Calculated properties

formula & case & theory & remark & lg(k$_{fwd}$/s⁻¹) at 200 °C & lg(k$_{fwd}$/s⁻¹) at 300 °C & lg(k$_{fwd}$/s⁻¹) at 400 °C \\
\hline
IrCl(CO)$_3$* → IrCl(CO)$_2$* + CO* on CH$_3$-precovered Ir(111) (5.8 CH$_3$/nm²) & surface cell area 1.03 nm² & harmonic transition-state theory on RPBE//rev-vdW-DF2 & an adsorbed state may be short-lived; the saddle has no imaginary mode on a rigid slab; the layer rearranges into a higher form than its reference, and a lower one may exist; may be too fast, as any rise to the separated fragments isn't counted; the reactant is unbound in this method, so this means little & 9.2 & 9.8 & 10.3 \\